Simulation summary

Task: estimate the harmonic transition-state theory on r2SCAN+rVV10//rev-vdW-DF2 result for H transfer to the surface, Mo((CH$_3$)$_3$CN)2(N(CH$_3$)$_2$)2* → Mo((CH$_3$)$_3$CN)2(CH$_3$NCH$_2$)(N(CH$_3$)$_2$)* + H*, on the (110) surface of molybdenum carrying 4.6 preadsorbed CO per nm² (1.75 nm² of surface per periodic cell) (remark: the same calculation in rev-vdW-DF2 missed its lab check on clean surfaces' barriers; may be too fast, as any rise to the separated fragments isn't counted).
Answer: 200 °C forward rate constant, log10(k/s⁻¹) 9.4, 300 °C forward rate constant, log10(k/s⁻¹) 10.1 and 400 °C forward rate constant, log10(k/s⁻¹) 10.6

Q: What does harmonic transition-state theory on r2SCAN+rVV10//rev-vdW-DF2 give for the W(110) surface reaction step Al(CH$_3$)$_3$F(s) + WOF$_3$(s) → Al(CH$_3$)$_2$F(s) + WO(CH$_3$)F$_3$(s), with (s) denoting an adsorbed surface species (remark: the same calculation in rev-vdW-DF2 missed its lab check on barriers; a pose with a barely broken bond is lower; a lower path, on which other bonds change too, may exist; further bonds break past the saddle)?
A: The log10 of the forward rate constant in site⁻¹ s⁻¹ at 200 °C and unit coverages is -4.3, the log10 of the forward rate constant in site⁻¹ s⁻¹ at 300 °C and unit coverages is -1.3 and the log10 of the forward rate constant in site⁻¹ s⁻¹ at 400 °C and unit coverages is 0.9.

Task: estimate the harmonic transition-state theory on RPBE//rev-vdW-DF2 result for HCOOH* dissociating to HCO* + OH* on Ir(211) carrying 1.6 preadsorbed (EtCp) per square nanometre (1.82 nm² of surface per periodic cell).
Answer: 200 °C forward rate constant, log10(k/s⁻¹) 3.5, 300 °C forward rate constant, log10(k/s⁻¹) 5.0, 400 °C forward rate constant, log10(k/s⁻¹) 6.1 and log10 of the reverse rate coefficient in s⁻¹ per surface site at 300 °C, for unit coverages of the reacting species -1.7

Task: estimate the harmonic transition-state theory on optB88-vdW//rev-vdW-DF2 result for the bond-breaking step HCOOH* → HCOO* + H* on chlorine-precovered ruthenium (0001), 5.9 Cl nm⁻² (1.02 nm² of surface per periodic cell) (remark: the same calculation in rev-vdW-DF2 missed its lab check on clean surfaces' barriers).
Answer: 200 °C forward rate constant, log10(k/s⁻¹) 10.2, 300 °C forward rate constant, log10(k/s⁻¹) 10.7, 400 °C forward rate constant, log10(k/s⁻¹) 11.1 and log10 of the reverse rate coefficient in s⁻¹ per surface site at 300 °C, for unit coverages of the reacting species 4.8

Q: What does harmonic transition-state theory on rev-vdW-DF2 give for the reaction Hf(N(CH3)2)CpN* + H* → HfCpN* + HN(CH3)2* on Hf/N-terminated HfN(100) (remark: this method missed its lab check on barriers; the saddle is only one stage's, and another may be higher; DFT didn't follow the whole path)?
A: The log10 of the forward rate constant in site⁻¹ s⁻¹ at 200 °C and unit coverages is -10.2, the log10 of the forward rate constant in site⁻¹ s⁻¹ at 300 °C and unit coverages is -5.9, the log10 of the forward rate constant in site⁻¹ s⁻¹ at 400 °C and unit coverages is -2.9 and the log10 of the reverse rate coefficient in s⁻¹ per surface site at 300 °C, for unit coverages of the reacting species is 7.0.

Q: What does harmonic transition-state theory on rev-vdW-DF2 give for the reaction Rh(CH2CHCHCH2)(Cp)* → Rh(cyclo[CCHCHCHCH])(CH2CHCHCH2)* + H* on Rh(111) precovered with 12.7 H per nm² (1.57 nm² of surface per periodic cell) (remark: this method missed its lab check on clean surfaces' barriers; an adsorbate's ring lies on the surface, and has nearly left its metal; an adsorbed state may be short-lived; the barrier may be too high, as the path starts above the reactants' lowest state; may be too fast, as any rise to the separated fragments isn't counted)?
A: The 200 °C forward rate constant, log10(k/s⁻¹) is 0.2, the 300 °C forward rate constant, log10(k/s⁻¹) is 2.8 and the 400 °C forward rate constant, log10(k/s⁻¹) is 4.5.

Task: estimate the harmonic transition-state theory on rev-vdW-DF2 result for Mo(CO)6* → Mo(CO)5* + CO* on the Mo/Si-terminated tetragonal MoSi2(110) surface (remark: this method missed its lab check on barriers; DFT didn't follow the whole path; the saddle is mainly another motion than the bond's breaking).
Answer: 200 °C forward rate constant, log10(k/s⁻¹) 9.4, 300 °C forward rate constant, log10(k/s⁻¹) 10.0, 400 °C forward rate constant, log10(k/s⁻¹) 10.3 and log10 of the probability of reaction per surface impingement from the gas at 300 °C 0.0

Task: estimate the harmonic transition-state theory on r2SCAN+rVV10//rev-vdW-DF2 result for the reaction SiH* → H* + Si* on Si-terminated Mo3Si(110) precovered with 5.9 O per nm² (1.35 nm² of surface per periodic cell) (remark: the same calculation in rev-vdW-DF2 missed its lab check on clean surfaces' barriers; the layer rearranges into a higher form than its reference, and a lower one may exist).
Answer: 200 °C forward rate constant, log10(k/s⁻¹) 5.3, 300 °C forward rate constant, log10(k/s⁻¹) 6.6, 400 °C forward rate constant, log10(k/s⁻¹) 7.5 and log10 of the reverse rate coefficient in s⁻¹ per surface site at 300 °C, for unit coverages of the reacting species 7.8

Task: estimate the harmonic transition-state theory on RPBE//rev-vdW-DF2 result for the reaction Sc(Me-amd)Cp2* → Sc(CH3NC(CH3)NCH2)Cp2* + H* on Sc/Si-terminated ScSi(010) (axes c < a < b) (Me-amd: N,N'-dimethylacetamidinate) (remark: an adsorbate's ring lies on the surface, and has nearly left its metal; further bonds break past the saddle).
Answer: 200 °C forward rate constant, log10(k/s⁻¹) 3.1, 300 °C forward rate constant, log10(k/s⁻¹) 4.9, 400 °C forward rate constant, log10(k/s⁻¹) 6.2 and log10 of the reverse rate coefficient in s⁻¹ per surface site at 300 °C, for unit coverages of the reacting species 0.7

Q: What does harmonic transition-state theory on rev-vdW-DF2 give for the reaction Ni(tmeda)Cl* → Ni(tmeda)* + Cl* on Ni/Si-terminated NiSi(010) (axes b < a < c) (tmeda: tetramethylethylenediamine) (remark: this method missed its lab check on barriers; only an estimate, as no saddle converged)?
A: The 200 °C forward rate constant, log10(k/s⁻¹) is 10.2, the 300 °C forward rate constant, log10(k/s⁻¹) is 10.6, the 400 °C forward rate constant, log10(k/s⁻¹) is 10.9 and the log10 of the reverse rate coefficient in s⁻¹ per surface site at 300 °C, for unit coverages of the reacting species is 5.4.

Q: What does harmonic transition-state theory on RPBE//rev-vdW-DF2 give for decomposition of adsorbed AlH(CH$_3$) to adsorbed AlH and adsorbed CH$_3$ on Al/Ru-terminated RuAl(110)?
A: The 200 °C forward rate constant, log10(k/s⁻¹) is -7.6, the 300 °C forward rate constant, log10(k/s⁻¹) is -4.2, the 400 °C forward rate constant, log10(k/s⁻¹) is -1.9 and the log10 of the reverse rate coefficient in s⁻¹ per surface site at 300 °C, for unit coverages of the reacting species is 6.0.

Q: What does harmonic transition-state theory on r2SCAN+rVV10//rev-vdW-DF2 give for the reaction Ni(EtCp)2* → Ni(cyclo[C(CHCH3)CHCHCHCH])(EtCp)* + H* on Al/Ni-terminated NiAl(110) precovered with 2.4 (EtCp) per nm² (1.64 nm² cell) (remark: the same calculation in rev-vdW-DF2 missed its lab check on clean surfaces' barriers; the barrier may be too high, as the path starts above the reactants' lowest state; the layer rearranges into a higher form than its reference, and a lower one may exist; the search may have missed a lower arrangement of the layer; may be too fast, as any rise to the separated fragments isn't counted)?
A: The 200 °C forward rate constant, log10(k/s⁻¹) is -3.0, the 300 °C forward rate constant, log10(k/s⁻¹) is -0.3, the 400 °C forward rate constant, log10(k/s⁻¹) is 1.5 and the log10 γ (reaction probability per gas-phase collision with the surface, no blocking by the layer, 300 °C) is -11.4.